First-principles data

| compound | space group | theory | remark | heat of formation [eV/atom] |
|---|---|---|---|---|
| V₃SnSe₈ | P-3m1 | BEEF-vdW | - | -0.50 |
| K₂CuVS₄ | Fddd | PBEsol | - | -1.04 |
| Rb₃RhCl₆ | P-3m1 | PBEsol | - | -1.52 |
| CaTaNbRu₃ | I4/mmm | AM05 | doubtful: it includes the strain energy of another functional's geometry | -0.20 |
| TiGeO4 | I41/a | rSCAN | doubtful: it includes the strain energy of another functional's geometry | -2.46 |
| HfTa₂TiSi₂ | Pmc2₁ | AM05 | - | -0.73 |
| Y₃AgAl₃Ge₂ | P-62m | vdW-DF-cx | doubtful: it includes the strain energy of another functional's geometry | -0.69 |
| Ti₂VIr₃ | P4/mmm | PBEsol | - | -0.71 |
| Cd₂HgTe₃ | Cmc2₁ | vdW-DF-cx | doubtful: it includes the strain energy of another functional's geometry | -0.25 |
| Ca₂CdO₃ | P-3m1 | rSCAN | doubtful: it includes the strain energy of another functional's geometry | -2.61 |
| Cd2HgS3 | Cmc21 | HSE06 | - | -0.57 |
| Hf4SbAs | Cmcm | PET-MAD-S 1.6 (machine-learned potential) | - | -0.61 |